Pb₃Zr₂TiO₉ (space group Pm, No. 6), +1% isotropic strain within the (001) plane by optB86b-vdW -> calculated direct gap E_g,dir 2.731 eV
GeC₃O₈ (space group C2, No. 5), +3% isotropic strain within the (001) plane by DFT (LDA) -> calculated direct gap E_g,dir 4.225 eV
HfZr₃O₈ (space group P-4m2, No. 115), -1.5% isotropic strain within the (001) plane by DFT-PBE -> calculated direct gap E_g,dir 4.253 eV
CsSr₂AsCl₂ (space group P-6m2, No. 187), +2.25% shear deformation between [0001] and [1-100] by PW91 -> calculated direct gap E_g,dir 0.559 eV